Computed values

Calculations on the band of the antisymmetric N-H stretch of weakly hydrogen-bonded NH2 bonded to Ga (the higher in wavenumber of 2 such; 3 modes per cell) on GaN(0001), with NH2 on three in four of the top Ga atoms and NH3 on the rest (1.0 nm² cell) with rev-vdW-DF2 (remark: the slab has an unscreened polarization field) yield a bond length averaged over the stretching bonds of 1.024 Å.

With HSE06 at r2SCAN's lattice, we obtain for the point defect Hᵢ in cubic yttrium sesquioxide (space group Ia3̄) (charge +1, C1 symmetry, local vibrational mode: the 3rd highest of 3, a bend or wag of H across its bond to O) a harmonic frequency of 868 cm-1.